Simulation summary

Compound	Symmetry	Theory	Theoretical band gap [eV]
strontium tantalum oxide SrTa<sub>4</sub>O<sub>11</sub>	P6<sub>3</sub>22, #182	HSE06	5.10